First-principles data

HgSrS$_{2}$ (C2/m, no. 12) / HSEsol / calculated band gap E$_{g}$ 3.1 eV
ScMn4Al8 (I4/mmm), (101) surface / r2SCAN / surface energy σ 1.7 J/m2
Bi$_{2}$W$_{3}$O$_{16}$Te$_{2}$ (C2/c, no. 15) / G0W0 with spin-orbit coupling / calculated band gap E$_{g}$ 4.4 eV
BeCu$_{2}$GeS$_{4}$ (I$\bar{4}$2m, no. 121) / HSE06 / calculated band gap E$_{g}$ 1.6 eV
V$_{7}$Ga$_{8}$MgO$_{24}$ (P$\bar{3}$m1, no. 164) / r2SCAN+U / atomic volume 10 Å^3/atom
WBa$_{2}$O$_{5}$ (Pnma, no. 62) / the study of doping limits (r2SCAN, against HSE06's band edges) / n-type doping limit (E$_{CBM}$ − E$_{F}$) -0.17 eV / lowest Fermi level attainable by p-type doping, referenced to the VBM 1.51 eV
Sc$_{2}$TeS$_{2}$ (Fddd, no. 70) / r2SCAN / total magnetic moment per atom 0.0 μB/atom
(10$\bar{1}$1)-oriented MAX-phase SnHf$_{2}$N surface / r2SCAN / surface energy σ 1.3 J/m2